Calculated properties

Q: What does r2SCAN+rVV10 give for the reaction SiCl2(g) + H* → SiHCl2* (insertion in a surface bond) at a surface Si atom at a step's edge on H-terminated Si(001)-(2×1) stepped surface whose SB step edges are not rebonded (periodic surface cell, 4.73 nm²) (remark: not checked against measurements)?
A: The adsorption energy before reaction (negative if bound) is -0.51 eV and the reaction energy (from the separated reactants to the product) is -1.75 eV.